adsorbate-free β-phase Ga2O3(010), ordered monolayer of the amine C8H19N (R-NH2 → RNH2*, R = octyl) by optB88-vdW on rev-vdW-DF2 geometries (remark: this kind of calculation missed its lab check; at one density or more, includes a rearrangement of the surface) => packing density with the lowest energy per molecule (out of 1.46, 2.91 and 4.37) 1.46 molecules/nm²
clean α-Al2O3(1-102) surface, ordered monolayer of the carboxylic acid C5H10O2 (R-COOH → RCOO* + H*, R = butyl, H* on a surface anion) by r2SCAN+rVV10 on rev-vdW-DF2 geometries (remark: this kind of calculation missed its lab check) => packing density with the lowest energy per molecule (out of 2.74 and 4.11) 4.11 molecules/nm²
adsorbate-free Mo(110) surface, ordered monolayer of the alcohol C4H10O (R-OH → RO* + ½ H2, R = butyl) by optB88-vdW on rev-vdW-DF2 geometries (remark: this kind of calculation missed its lab check) => packing density with the lowest energy per molecule (out of 3.58, 4.09 and 4.77) 3.58 molecules/nm²
adsorbate-free Ir(111) surface, ordered monolayer of the alkyne C6H10 (R-C≡CH → RCC* + ½ H2, R = butyl) by optB88-vdW on rev-vdW-DF2 geometries (remark: this kind of calculation missed its lab check) => packing density with the lowest energy per molecule (out of 3.93, 4.49 and 5.24) 3.93 molecules/nm²
bare NiAl(110) surface, ordered monolayer of the thiol C6HF5S (R-SH → RS* + ½ H2, R = pentafluorophenyl) by r2SCAN+rVV10 on rev-vdW-DF2 geometries (remark: this kind of calculation missed its lab check) => packing density with the lowest energy per molecule (out of 2.89, 3.46 and 4.33) 3.46 molecules/nm²
bare AlN(10-10) surface, ordered monolayer of the sulfonic acid C6H6O3S (R-SO3H → RSO3* + H*, R = phenyl, H* on a surface anion) by optB88-vdW on rev-vdW-DF2 geometries (remark: this kind of calculation missed its lab check) => packing density with the lowest energy per molecule (out of 2.59, 3.24 and 4.32) 3.24 molecules/nm²
clean rutile TiO2(110), ordered monolayer of the thiol C10H5F17S (R-SH → RS* + H*, R = 1H,1H,2H,2H-perfluorodecyl, H* on a surface anion) by BEEF-vdW on rev-vdW-DF2 geometries (remark: this kind of calculation missed its lab check; sensitive to the slab's thickness; at one density or more, protons moved, so the layer isn't quite the equation's product) => packing density with the lowest energy per molecule (out of 2.09, 2.61 and 3.49) 2.09 molecules/nm²
(001) face of bare monoclinic ZrO2, ordered monolayer of the alcohol C8H18O (R-OH → RO* + H*, R = octyl, H* on a surface anion) by BEEF-vdW on rev-vdW-DF2 geometries (remark: this kind of calculation missed its lab check) => packing density with the lowest energy per molecule (out of 2.48 and 3.73) 2.48 molecules/nm²
bare GaN(10-10) surface, ordered monolayer of the thiol C11H25NS (R-SH → RS* + H*, R = 11-aminoundecyl, H* on a surface anion) by BEEF-vdW on rev-vdW-DF2 geometries (remark: this kind of calculation missed its lab check) => packing density with the lowest energy per molecule (out of 2.43, 3.04 and 4.06) 3.04 molecules/nm²